Simulation summary

Calculations on TiTa3B8 (P6/mmm) with DFT (r2SCAN) yield a bulk modulus B of 304 GPa.